Calculations on Ge$_{2}$SeTe in P2$_{1}$/m with DFT-LDA yield a V/N of 23.3 A^3/atom.
Calculations on the (100) surface of Mn2Au5 in C2/m (4.5 Å film) with DFT (PBEsol) yield an E$_{vac}$ − E$_{F}$ of 4.72 eV.